1. entrance-channel complex for gas-phase formation of Ta(SiH2Br)Br4 from TaBr5 and SiH2 by insertion, total electron spin 0: PBE0-D3(BJ)//ωB97X-D3(BJ) (remark: not checked against measurements) relative enthalpy at 298 K (vs. separated reactants) -133.0 kJ/mol